We ran PBEsol ΔSCF on r²SCAN+rVV10 geometries on a surface N atom (bonded to 2 H and 2 Si; donating 2 H bonds to N; 1.4 Å below the adsorbate-free surface's top heavy atom) beside the adsorbed product of the step N-MoF5* + N2H4 → N-MoF4(NHNH2)* + HF (earlier: MoF6 binds at N-H and loses F as HF) on β-Si3N4(0001) surface with 6.0 NH2 and 6.0 NH groups per nm² (at a coverage of 0.67/nm²) (remark: its lab check passed, but had no case like this; the product may have lower forms) and found that its N 1s XPS peak position on a binding-energy scale zeroed at the adsorbate-free surface's vacuum level and calibrated with one measured line is 403.06 eV and its E_B(N 1s) − E_B(substrate N 1s) is 2.51 eV.

When P4mm-PbTiO3 (bulk crystal) (at -1% biaxial strain in its (001) plane) is calculated with r²SCAN+rVV10 (remark: not checked against measurements), the spontaneous polarization normal to (001) is 101.3 μC/cm².

When a 6-atom W cluster on TiN(111) capped by 1 ML F occupying the N sites of the following layer (lowest total energy among the structures sampled, no cluster-surface reaction) is calculated with r²SCAN+rVV10 (remark: this method missed its lab check; a larger cell may hold a lower, longer shape; rests on an intact structure that is metastable against reacting with the surface; the heaped form may be barely stable, or a saddle; an idealized termination), the cluster binding energy per atom vs. separated adatoms on the surface (positive = bound) is 4.34 eV, the energy required to detach a single atom from the cluster onto the bare surface as an isolated adatom is 6.10 eV, the E_form per atom (vs. bulk metal) is 3.79 eV, the binding energy per atom relative to free atoms (positive = bound) is 4.56 eV, the dissociation energy into adsorbed 4-atom and 2-atom clusters is 8.27 eV and the dissociation energy into adsorbed 3-atom and 3-atom clusters is 8.81 eV.

We ran DFT-HSE06 on interstitial H in amorphous InGaZnO4 of low density (4.75 g/cm³) (168-atom sample no. 2, Fermi level at the conduction band minimum, against ½H2) (remark: a learned potential made the glass; not checked against measurements) and found that its minimum formation energy among the sites for charge +1 is -1.04 eV and its lowest formation energy over sites at charge -1, considering only hydride configurations at -1 is 0.29 eV.

When gaseous MgMe2 (name: dimethylmagnesium) is calculated with ωB97X-D3(BJ), the Hirshfeld charge of the magnesium atom is 0.66 e and the net Hirshfeld charge of each methyl (CH3) ligand is -0.33 e.

When O atom loss from gaseous WOBr2 to form WBr2 is calculated with B2GP-PLYP-D3(BJ)//ωB97X-D3(BJ) (remark: not checked against measurements; a ground state's spin is unsure), the BDE at 0 K is 7.91 eV.

When Cu substituting for Al at the (211) twin boundary in θ-CuAl2 (2.71 solute atoms per nm²) is calculated with LAK + Landauer transport (remark: the same calculation in r2SCAN missed its lab check on pure metals' clean boundaries; may include another fault beside the boundary; may not be converged), the solute-induced increase in specific grain boundary resistance is 0.179 fΩ m², the AR is 1.13 fΩ m², the mean probability of electron backscattering at the interface is 51.2 % and the conductance per area from the Landauer formula is 0.4548 ×10¹⁵ S/m².

When hydroxylated anatase TiO2(001) (4.7 terminal OH per nm²) with adsorbed SiI4 (associative (non-dissociative) adsorption at 0.78 nm⁻²) is calculated with HSE06-D3//r²SCAN+rVV10 (remark: not checked against measurements; the real surface's reconstruction is left out), the E_slab+ads − E_slab − E_ads,free is -1.05 eV.

When gaseous Ni(NH2NH)Cp is calculated with ωB97M-V//ωB97X-D3(BJ), the ground-state spin multiplicity (2S+1) is 1.

When interstitial H at the metastable form of the coincidence interface of Si-terminated NiSi2(111) with O-terminated α-quartz SiO2(0001) (minimum-energy interstitial site, 1 solute atom/0.88 nm², supercell matching 7:4 surface cells, rotation θ = 19.1°, ε(SiO2) = 2.4%, 2.4%) is calculated with DFT-r2SCAN (remark: not checked against measurements; an idealized interface, with no sites tried inside the SiO2; the partner has distorted; the clean interface may be only metastable), the E_seg relative to a bulk NiSi2 interstitial site (negative = bound) is -2.04 eV.

When the GeH(SiH3)2-GeH3/H2O etch reaction (SiGe cluster model, Ge-Ge bond breaking, aqueous) (direct reaction in pure water with 3 more waters included explicitly, no intermediate adduct) is calculated with B3LYP-D4/C-PCM (remark: this method missed its lab check; ωB97M-V's barriers for Ge and SiGe are far above those from measured etch rates), the Gibbs free energy increase at 25 °C between the two points that define the ωB97M-V barrier is 192.4 kJ mol⁻¹.

We ran scalar-relativistic r²SCAN on an isolated neutral F–Cd atom pair (state: lowest found, ratio: interaction energy / unscreened nuclear repulsion energy) (remark: not checked against measurements) and found that its screening function φ(1.8 Å) is -0.000690.